Calculated properties

Q: What does HSE06 on r2SCAN geometries give for substitutional Au on the Si site at the 90° Shockley partial dislocation in Si (Fd$\bar{3}$m, No. 227) (Burgers vector 1/6⟨112⟩, line along ⟨110⟩, glide plane (111), core structure: glide set, with the single-period reconstruction, one defect per 15.4 Å of line) (remark: not checked against measurements)?
A: The most stable charge state (at the core, Fermi level at mid-gap) is 0.00 e, the most stable charge state (in the bulk, Fermi level at mid-gap) is 0.00 e, the transition level above the bulk valence band (+1/0, at the core) is 0.28 eV, the transition level above the bulk valence band (0/-1, at the core) is 0.59 eV, the transition level above the bulk valence band (+1/0, in the bulk) is 0.26 eV and the transition level above the bulk valence band (0/-1, in the bulk) is 0.67 eV.

Q: What does HSE06 on r2SCAN geometries give for Ga-site B at an a-type TED in Ga1 N1 (P6$_{3}$mc, No. 186) (Burgers vector 1/3⟨11-20⟩, line along [0001], glide plane (1-100), core structure: 5/7 ring, one defect per 10.4 Å of line) (remark: not checked against measurements)?
A: The most stable charge state (at the core, Fermi level 51% of the way up the gap) is 0.00 e and the most stable charge state (in the bulk, Fermi level 51% of the way up the gap) is 0.00 e.

Task: estimate the HSE06 on r2SCAN geometries result for V_Si at the Si core of the 90° Shockley partial dislocation in C1 Si1 (F$\bar{4}$3m, No. 216) (Burgers vector 1/6⟨112⟩, line along ⟨110⟩, glide plane (111), core structure: glide set, with the double-period reconstruction, one defect per 12.3 Å of line) (remark: not checked against measurements; a neighbour fills the vacancy at the core or in the bulk).
Answer: most stable charge state (at the core, Fermi level at mid-gap) 2 e, transition level above the bulk valence band (+2/+1, at the core) 1.17 eV and transition level above the bulk valence band (+1/0, at the core) 1.63 eV

Task: estimate the r²SCAN result for a single Rh impurity atom in amorphous BN with sp² bonding (Fermi energy at midgap) (remark: not checked against measurements; the glass is a bond-switching model; no lower charge was tried; the guest binds to a flaw of the glass in some cells).
Answer: most stable charge state 0.00 e

Task: estimate the DD-PBE0 on r2SCAN geometries result for an extra In atom in amorphous Y2O3 (Fermi level at mid-gap) (remark: not checked against measurements; a learned potential made the glass).
Answer: most stable charge state 3 e

Q: What does HSE06 on r2SCAN geometries give for Ge replacing Ga at a full screw dislocation in As1 Ga1 (F$\bar{4}$3m, No. 216) (Burgers vector 1/2⟨110⟩, line along ⟨110⟩, core structure: glide set, reconstructed with a double period, one defect per 16.0 Å of line) (remark: not checked against measurements)?
A: The most stable charge state (at the core, Fermi level at mid-gap) is 1 e, the most stable charge state (in the bulk, Fermi level at mid-gap) is 1 e, the transition level above the bulk valence band (+1/0, at the core) is 0.71 eV and the transition level above the bulk valence band (0/-1, at the core) is 0.91 eV.

Task: estimate the PBEsol on r2SCAN geometries result for an added Rh atom in a-Si$_{2}$N$_{2}$O (Fermi energy at midgap) (remark: not checked against measurements; a learned potential made the glass; no lower charge was tried).
Answer: most stable charge state -1 e

Task: estimate the HSE06 on r2SCAN geometries result for an isolated Ca atom dissolved in borosilicate glass (B/Si = 4/15) (Fermi energy at midgap) (remark: not checked against measurements; the glass is a bond-switching model).
Answer: most stable charge state 2 e

Q: What does r2SCAN+rVV10 on r2SCAN geometries give for an added In atom in a-HfO$_{2}$ (Fermi energy at midgap) (remark: not checked against measurements; a learned potential made the glass)?
A: The most stable charge state is 3 e.

Task: estimate the r²SCAN result for an added Co atom in a-Si$_{4}$O$_{5}$N$_{2}$ (Fermi energy at midgap) (remark: not checked against measurements; a learned potential made the glass; charge or spin leaves the guest in some cells).
Answer: most stable charge state 0.00 e

Q: What does DD-PBE0 on r2SCAN geometries give for one Ag interstitial in carbon-doped oxide (SiCOH) with a methyl-to-Si ratio of 1/3 (Fermi energy at midgap) (remark: not checked against measurements; the glass is a bond-switching model)?
A: The most stable charge state is 1 e.

Task: estimate the r²SCAN result for an added Na atom in a-GeSe (Fermi energy at midgap) (remark: not checked against measurements; a learned potential made the glass).
Answer: most stable charge state 1 e

Task: estimate the HSE06 on r2SCAN geometries result for O on Sb's site at the Sb core of the 30° Shockley partial in GaSb (F-43m) (Burgers vector 1/6⟨112⟩, line along ⟨110⟩, glide plane (111), core structure: glide set, with its core atoms paired along the line, one defect per 17.3 Å of line) (remark: not checked against measurements; an electronic state is unsure).
Answer: most stable charge state (at the core, Fermi level at mid-gap) -1 e, most stable charge state (in the bulk, Fermi level at mid-gap) -1 e and transition level above the bulk valence band (+1/-1, in the bulk) 0.39 eV

Task: estimate the HSE06 on r2SCAN geometries result for substitutional W on the C site at the 90° Shockley partial dislocation in C (Fd$\bar{3}$m, No. 227) (Burgers vector 1/6⟨112⟩, line along ⟨110⟩, glide plane (111), core structure: glide set, with the double-period reconstruction, one defect per 10.1 Å of line) (remark: not checked against measurements).
Answer: most stable charge state (at the core, Fermi level at mid-gap) 0.00 e, most stable charge state (in the bulk, Fermi level at mid-gap) 0.00 e, transition level above the bulk valence band (+1/0, at the core) 0.92 eV, transition level above the bulk valence band (0/-1, at the core) 3.79 eV, transition level above the bulk valence band (-1/-2, at the core) 3.93 eV and transition level above the bulk valence band (+2/+1, in the bulk) 0.41 eV

Task: estimate the HSE06 on r2SCAN geometries result for Cl on S's site at the S core of the 30° Shockley partial in ZnS (F-43m) (Burgers vector 1/6⟨112⟩, line along ⟨110⟩, glide plane (111), core structure: glide set, unreconstructed, one defect per 15.2 Å of line) (remark: not checked against measurements).
Answer: most stable charge state (at the core, Fermi level at mid-gap) 1 e and most stable charge state (in the bulk, Fermi level at mid-gap) 1 e

Task: estimate the HSE06 on r2SCAN geometries result for C_As at the B core of the 90° Shockley partial dislocation in As1 B1 (F$\bar{4}$3m, No. 216) (Burgers vector 1/6⟨112⟩, line along ⟨110⟩, glide plane (111), core structure: glide set, with the double-period reconstruction, one defect per 13.5 Å of line) (remark: not checked against measurements).
Answer: most stable charge state (at the core, Fermi level at mid-gap) -1 e and most stable charge state (in the bulk, Fermi level at mid-gap) -1 e